According to r²SCAN, from the Fermi surface, ScZr (P-6m2, #187) has an average plasma frequency of 3.32 eV.
According to r²SCAN+rVV10, from the Fermi surface, Ba2ZnSbO6 (Fm-3m) has an average plasma frequency of 2.01 eV.
According to r²SCAN, from the Fermi surface, BaLaScTaO6 (F-43m, #216) has an average plasma frequency of 2.88 eV.
According to r²SCAN, from the Fermi surface, Nb6NiIn (Pm-3, #200) has an average plasma frequency of 3.56 eV.
At the r²SCAN, from the Fermi surface level, Au5Zn4Al (P4/mmm) shows an average plasma frequency of 8.22 eV.
According to r²SCAN, from the Fermi surface, In4Sn3 (R-3m, #166) has an average plasma frequency of 8.62 eV.
At the r²SCAN+rVV10, from the Fermi surface level, IrSi2 (Fm-3m, #225) shows an average plasma frequency of 6.57 eV.
According to r²SCAN+rVV10, from the Fermi surface, Ba2HgSbO6 (Fm-3m, #225) has an average plasma frequency of 2.87 eV.
At the r²SCAN, from the Fermi surface level, ordered Mg0.75Hg0.25 (Pm-3m, #221) shows an average plasma frequency of 7.81 eV.
According to r²SCAN, from the Fermi surface, In3Sn3Sb2 (P-4m2, #115) has an average plasma frequency of 2.54 eV.
According to r²SCAN, from the Fermi surface, Ti2GeN (P63/mmc, #194) has an average plasma frequency of 5.24 eV.
At the r²SCAN, from the Fermi surface level, LiTi3Pt2O (Fd-3m, #227) shows an average plasma frequency of 2.12 eV.
According to r²SCAN, from the Fermi surface, LaSb2Te5 (P4/nmm, #129) has an average plasma frequency of 6.75 eV.
At the r²SCAN, from the Fermi surface level, ScAu3 (I4/mmm, #139) shows an average plasma frequency of 5.18 eV.
According to PBEsol, from the Fermi surface, Ti3Ni20P6 (Fm-3m, #225) has an average plasma frequency of 1.53 eV.
At the r²SCAN, from the Fermi surface level, 1T-TiTe2 (P-3m1) shows an average plasma frequency of 2.98 eV.
According to r²SCAN, from the Fermi surface, BiSn2O6 (P42/mnm) has an average plasma frequency of 2.17 eV.
At the r²SCAN, from the Fermi surface level, Au3Sn (Pm-3m, #221) shows an average plasma frequency of 7.28 eV.
According to r²SCAN, from the Fermi surface, AgZn3 (P-4m2) has an average plasma frequency of 5.39 eV.
At the r²SCAN+rVV10, from the Fermi surface level, CdIn (P4/mmm, #123) shows an average plasma frequency of 10.59 eV.
According to r²SCAN, from the Fermi surface, Ni3Sn (Fm-3m) has an average plasma frequency of 5.99 eV.
According to r²SCAN+rVV10, from the Fermi surface, Li2IrSi3 (P63/mmc, #194) has an average plasma frequency of 4.15 eV.
At the r²SCAN, from the Fermi surface level, Y3N2Cl (P63/mmc) shows an average plasma frequency of 2.92 eV.
According to r²SCAN+rVV10, from the Fermi surface, HgCd2 (P63/mmc, #194) has an average plasma frequency of 7.34 eV.